oxygen on a monolayer of Pt on Ru on Pt(111) at -1.3% strain / PET-MAD (a learned potential) / adsorption energy ΔE_O at θ = 1/4 ML: -1.68 eV / ΔE_ads(O, 1/4 → 1/2 ML): -1.02 eV / O adsorption energy (θ = 1/2 → 1 ML): 0.0105 eV / vertical vibrational frequency of oxygen at a coverage of 1/4 monolayer: 421 1/cm
H2(HO)Si-OSiF3 / OrbMol (a learned potential, on PBE0 structures) / Si-O bond energy: 6.210 eV / energy change on reaction with one fluorine atom: -0.387 eV
Ga-doped Si0.5Ge0.5/a-Ti0.50(Si,Ge)0.50 junction (wide sample 9, dopant on Si site 2 in plane 1, next to 1 Ti + 1 Ge + 3 Si) / PET-MAD (a learned potential, unrelaxed) / dopant segregation energy referenced to the bulk: -0.18 eV
substitutional B on Si site 1 of plane 5, with 4 Si nearest neighbors, in sample 23 of an amorphous Ti0.50Si0.50 contact to Si / a tunnelling model on HSE06 (our DFT code, unrelaxed) / log10(ρc [Ω·cm²]): -9.42
S for Si in the film (site 15, with 6 Ti and 2 Si as neighbours) at a contact of amorphous Ti0.50Si0.50 on Si, wide sample 8 / a tunnelling model on HSE06 + SOC / log10(ρc [Ω·cm²]): -8.92
Al dopant occupying void site 2, surrounded by 2 Ti and 8 Si atoms, in the film of amorphous-Ti0.50Si0.50-on-Si contact sample 8 / r²SCAN (VASP, relaxed) / dopant segregation energy referenced to the bulk: -0.58 eV / electron barrier height shift: -0.273 eV / dopant-induced volume change: 7.10 Å^3
Ga migration along O-Sc-O (Sc substituting for Si⁴⁺) at a thick Si(001)/SiO2 interface (model C, around site 2, Si-O-Si angles 129° and 114°) / HSE06 / site energy difference (final site minus initial site): 0.229 eV / migration energy barrier: 0.469 eV
oxygen adlayer formed by exposing Mo(110) to 10 langmuirs of O2 at 450 K / kinetic Monte Carlo on PET-MAD (a learned potential) / oxygen coverage θ_O: 0.72 ML
oxygen on Co(0001) at +1% strain / r²SCAN (our DFT code, four layers) / adsorption energy ΔE_O at θ = 1/4 ML: -2.80 eV / ΔE_ads(O, 1/4 → 1/2 ML): -2.00 eV / adsorption-induced work-function shift ΔΦ at θ = 1/4 ML: 0.51 eV / vertical vibrational frequency of oxygen at a coverage of 1/4 monolayer: 504 1/cm
sample 1 of silicon contacted by amorphous Co0.50Si0.50 with the Si atom at site 2 of plane 1 (adjacent to 3 Co and 4 Si) replaced by B / a tunnelling model on r²SCAN (our DFT code, unrelaxed) / log10(ρc [Ω·cm²]): -9.18
N hopping along Si³⁺-S(for O)-Si³⁺ at a rough Si(001)/SiO2 interface (across 21: Si-O-Si 146°) at +5.0% strain / PET-MAD (a learned potential) / formation energy with the atom's chemical potential taken in crystalline Si: 0.448 eV / migration energy barrier: 0.141 eV
P-doped a-Ti0.62(Si,Ge)0.38/Si0.5Ge0.5 interface (sample 1, dopant on Si site 3 in layer 1, coordination 2 Ti + 1 Ge + 2 Si) / r2SCAN / dopant-induced volume change: -1.94 Å^3 / residual energy E_res after removing the dopant: -6e-05 eV / absolute residual volume change after dopant removal: 0.022 Å^3